Computed values

hexagonal CaAs [P6̄2m], n-type carriers by r2SCAN + SOC (remark: The undoped crystal's own electrons and holes change the coefficient by 10 μV/K or more up to 10¹⁹ per cm³ at 300 K, up to 10²⁰ at 600 K and up to 10²⁰ at 900 K, and the second set's often at heavier doping and lower temperature too. Those values hang on the gap, and on giving electrons and holes the same relaxation time. r2SCAN can close a real gap. HSE06 gives these bands a gap of 0.27 eV) -> Seebeck coefficient at 300 K (doping 1e+18 per cm³) -142 μV/K, Seebeck coefficient at 300 K (doping 1e+19 per cm³) -176 μV/K, Seebeck coefficient at 300 K (doping 1e+20 per cm³) -116 μV/K, Seebeck coefficient at 300 K (doping 1e+21 per cm³) -40 μV/K
tetragonal Ag₂CdO₄ [I4₁/amd], n-type carriers by r2SCAN + SOC (remark: The undoped crystal's own electrons and holes change the coefficient by 10 μV/K or more up to 10¹⁸ per cm³ at 600 K and up to 10¹⁹ at 900 K, and the second set's often at heavier doping and lower temperature too. Those values hang on the gap, and on giving electrons and holes the same relaxation time. r2SCAN usually makes a gap too narrow. HSE06 gives these bands a gap of 1.99 eV) -> Seebeck coefficient at 300 K (doping 1e+18 per cm³) -656 μV/K, Seebeck coefficient at 300 K (doping 1e+19 per cm³) -457 μV/K, Seebeck coefficient at 300 K (doping 1e+20 per cm³) -261 μV/K, Seebeck coefficient at 300 K (doping 1e+21 per cm³) -78 μV/K
Sr2SnSbP [P21/m], holes by r2SCAN + SOC (remark: The undoped crystal's own electrons and holes change the coefficient by 10 μV/K or more up to 10¹⁸ per cm³ at 600 K and up to 10¹⁹ at 900 K, and the second set's often at heavier doping and lower temperature too. Those values, of which some even have their sign reversed, hang on the gap, and on giving electrons and holes the same relaxation time. r2SCAN usually makes a gap too narrow. HSE06 gives these bands a gap of 0.83 eV) -> Seebeck coefficient at 300 K (doping 1e+18 per cm³) 608 μV/K, Seebeck coefficient at 300 K (doping 1e+19 per cm³) 410 μV/K, Seebeck coefficient at 300 K (doping 1e+20 per cm³) 213 μV/K, Seebeck coefficient at 300 K (doping 1e+21 per cm³) 38 μV/K
monoclinic Ag₂HgSiSeS₃ [Cm], n-type carriers by r2SCAN + SOC (remark: The undoped crystal's own electrons and holes change the coefficient by 10 μV/K or more up to 10¹⁸ per cm³ at 900 K, and the second set's often at heavier doping and lower temperature too. Those values hang on the gap, and on giving electrons and holes the same relaxation time. r2SCAN usually makes a gap too narrow. HSE06 gives these bands a gap of 1.33 eV) -> Seebeck coefficient at 300 K (doping 1e+18 per cm³) -281 μV/K, Seebeck coefficient at 300 K (doping 1e+19 per cm³) -113 μV/K, Seebeck coefficient at 300 K (doping 1e+20 per cm³) -33 μV/K